DFT results

Formula	Space group	System	Theory	Remark	Result
hexagonal CaCo₆Sb₄	P6̄m2, no. 187	-	r2SCAN+rVV10	-	density of electronic states g(E) within roughly 0.4 eV on either side of the Fermi level 0.542 states/eV per atom; spin polarization ratio near the Fermi energy -26.81 %; maximum site-projected spin moment 1.353 μ_B
orthorhombic RhTaZn₂	Cmm2, no. 35	-	r2SCAN+SOC	-	density of electronic states g(E) within roughly 0.4 eV on either side of the Fermi level 0.407 states/eV per atom
hexagonal CrPTa	P6̄2m, no. 189	-	HSE06	-	density of electronic states g(E) within roughly 0.4 eV on either side of the Fermi level 0.359 states/eV per atom; maximum site-projected spin moment 0.012 μ_B
L12 Rh₃Ta	Pm3̄m, no. 221	Sn-on-Ta substitution (Sn(Ta)), 1 out of 8	OFR2	-	density of electronic states g(E) within roughly 0.4 eV on either side of the Fermi level 0.647 states/eV per atom
tetragonal Al₂CuMo₅	P4̄m2, no. 115	-	HSE06	-	density of electronic states g(E) within roughly 0.4 eV on either side of the Fermi level 0.431 states/eV per atom
orthorhombic O₉RuSr₃Ti₂	Cmmm, no. 65	-	r2SCAN+D3(BJ)-ATM	-	density of electronic states g(E) within roughly 0.4 eV on either side of the Fermi level 0.119 states/eV per atom; spin polarization ratio near the Fermi energy -80.42 %; maximum site-projected spin moment 1.239 μ_B
tetragonal IrNb	P4/mmm, no. 123	Y-on-Nb substitution (Y(Nb)), 1 out of 16	PBEsol	-	density of electronic states g(E) within roughly 0.4 eV on either side of the Fermi level 0.825 states/eV per atom
tetragonal ordered Hf₀.₂Ti₀.₈C	I4/m, no. 87	neutral C vacancy defect (Vac(C)) (next to 1 Hf and 5 Ti), 40 atoms/cell	PBEsol	-	density of electronic states g(E) within roughly 0.4 eV on either side of the Fermi level 0.199 states/eV per atom
PtNiCu2	I4/mmm	neutral Ni-on-Cu antisite, 32-atom cell	r2SCAN	doubtful: the cells may be in different spin or electronic states, so their differences needn't come from the stated change	density of electronic states g(E) within roughly 0.4 eV on either side of the Fermi level 0.895 states/eV per atom
monoclinic PdSb₅Ti₁₀	C2, no. 5	neutral Sb vacancy defect (Vac(Sb)) (next to 10 Ti), 32 atoms/cell	BEEF-vdW	-	density of electronic states g(E) within roughly 0.4 eV on either side of the Fermi level 1.169 states/eV per atom
trigonal S₂Se₂TaW	P3m1, no. 156	-	MS-B86bl	-	density of electronic states g(E) within roughly 0.4 eV on either side of the Fermi level 0.355 states/eV per atom
Sr2ZrAlO6	Fm-3m	neutral O vacancy, 30-atom cell	PBEsol	-	density of electronic states g(E) within roughly 0.4 eV on either side of the Fermi level 0.332 states/eV per atom
tetragonal Rh₃Sc₂Y	P4/mmm, no. 123	-	HSEsol	-	density of electronic states g(E) within roughly 0.4 eV on either side of the Fermi level 0.285 states/eV per atom
trigonal ordered PtSe₁.₆Te₀.₄	P3m1, no. 156	P-on-Se substitution (P(Se)) (site 2 of 8), 1 out of 32	r2SCAN+D3(BJ)	-	density of electronic states g(E) within roughly 0.4 eV on either side of the Fermi level 0.265 states/eV per atom
trigonal C₃Nb₂SiV₂	P3m1, no. 156	Ti-on-vanadium substitution (Ti(V)) (site 3 of 4), 25% Ti substitution	TM	-	density of electronic states g(E) within roughly 0.4 eV on either side of the Fermi level 0.475 states/eV per atom
cubic SiTc	P2₁3, no. 198	-	r2SCAN+SOC	-	density of electronic states g(E) within roughly 0.4 eV on either side of the Fermi level 0.660 states/eV per atom
cubic Mo₅Nb₃	Im3̄m, no. 229	neutral Mo vacancy defect (Vac(Mo)) (next to 2 Mo and 6 Nb), 32 atoms/cell	HISS	-	density of electronic states g(E) within roughly 0.4 eV on either side of the Fermi level 0.558 states/eV per atom
Zn2AlTe4	P-42m	Pb substituting for Al, 1 in 4	SCAN+rVV10	-	density of electronic states g(E) within roughly 0.4 eV on either side of the Fermi level 0.526 states/eV per atom
A15 Cr₃Si	-	Fe-on-Si substitution (Fe(Si)), 25% Fe substitution	LDA	-	density of electronic states g(E) within roughly 0.4 eV on either side of the Fermi level 0.867 states/eV per atom; spin polarization ratio near the Fermi energy 1.39 %; net spin magnetisation per cell 1.88 μ_B; maximum site-projected spin moment 1.405 μ_B
Ca3Ir2Ga	R-3c	Si substituting for Ga, 1 in 4	PBEsol	-	density of electronic states g(E) within roughly 0.4 eV on either side of the Fermi level 0.504 states/eV per atom
Ti2AlN	P63/mmc	Pb substituting for Ti, 2.78% Pb	LDA	-	density of electronic states g(E) within roughly 0.4 eV on either side of the Fermi level 0.444 states/eV per atom
hexagonal P₃Sc₄Te	P6₃/mmc, no. 194	-	r2SCAN	-	density of electronic states g(E) within roughly 0.4 eV on either side of the Fermi level 0.264 states/eV per atom
rhombohedral C₃Mo₂Ti₂	R3̄m, no. 166	N-on-C substitution (N(C)) (next to 6 Ti), 1 out of 12	PBEsol	-	density of electronic states g(E) within roughly 0.4 eV on either side of the Fermi level 0.314 states/eV per atom
orthorhombic Al₃BaCu₂	Cmcm, no. 63	Zn-on-Cu substitution (Zn(Cu)), 1 out of 8	HSE12	-	density of electronic states g(E) within roughly 0.4 eV on either side of the Fermi level 0.195 states/eV per atom